Simulation summary

With r²SCAN, we obtain for monoclinic NaIr(SO4)2 in C2/m a hole mass (along b) of 1.2 m_e and a hole mass (at 2° from c) of 50 m_e.

Calculations on orthorhombic Rh5Pd in Cmmm with r²SCAN yield a plasma frequency of 7.26 eV, a rms Fermi velocity of 4.41 ×10⁵ m/s, a resistivity times mean free path of 4.42 ×10⁻¹⁶ Ω m², a lowest plasma frequency of 6.73 eV, a highest plasma frequency of 7.66 eV and a resistivity times mean free path along best axis of 4.03 ×10⁻¹⁶ Ω m².

Calculations on monoclinic Cs3AcU2Se6 in C2/m with r2SCAN+rVV10 yield an electrons per atom (filled shells, U 5f) of 3.2, a band centre from the valence band top (filled shells, U 5f) of -0.28 eV, an electrons per atom (filled shells, Se 4p) of 4.8 and a band centre from the valence band top (filled shells, Se 4p) of -3.25 eV.

Calculations on monoclinic CsCrTiF6 in C2 with r2SCAN+U yield a field gradient Vzz (Cr) of -5.43 ×10²¹ V/m², a field gradient's asymmetry (Cr) of 0.03, a quadrupole coupling size (Cr) of 19.7 MHz, a highest NQR line (Cr) of 9.85 MHz, a field gradient Vzz (Ti) of 3.46 ×10²¹ V/m² and a field gradient's asymmetry (Ti) of 0.22.

With r²SCAN, we obtain for orthorhombic Mg3Au4Al4 in Immm a permittivity at 633 nm (ε1) of -16 and a permittivity at 633 nm (ε2) of 18.

With r²SCAN, we obtain for monoclinic Na2Nb3Cl9 in C2/m a mean Bader basin volume (Na) of 11.2 Å³, a mean Bader basin volume (Nb) of 13.8 Å³ and a mean Bader basin volume (Cl) of 29.6 Å³.

Calculations on monoclinic W5Mo7 in C2/m with r²SCAN yield a permittivity at 633 nm (ε1) of 3.7 and a permittivity at 633 nm (ε2) of 30.

Calculations on monoclinic La8RhAg2 in C2/m with r²SCAN yield an interband ε2 (3 eV) of 10 and an interband ε2 (5 eV) of 4.5.

With r²SCAN, we obtain for tetragonal ordered Y3Mg0.5Zn0.5 in I4/mmm a states at the Fermi level of 0.89 per eV per atom.

Calculations on orthorhombic Ba2LaCu2CoO7 in Pmmm with r2SCAN+U shifted to the HSE06 gap yield a refractive index at long wavelengths of 2.55, an electronic permittivity of 6.53, a refractive index at 589 nm of 3.51, a birefringence at long wavelengths of 0.240, a birefringence at 589 nm of 0.396 and an onset of direct absorption at 1 per μm of 1.98 eV.

Calculations on monoclinic LaNiC2 in Cc with r²SCAN yield an elastic constant (C46) of 2.6 GPa.

With r²SCAN, we obtain for tetragonal ordered La3In0.5Ga0.5 in P4/mmm a field gradient Vzz (In) of 0.75 ×10²¹ V/m², a field gradient's asymmetry (In) of 0.00, a quadrupole coupling size (In) of 14.1 MHz, a highest NQR line (In) of 2.35 MHz, a field gradient Vzz (Ga) of -0.56 ×10²¹ V/m² and a field gradient's asymmetry (Ga) of 0.00.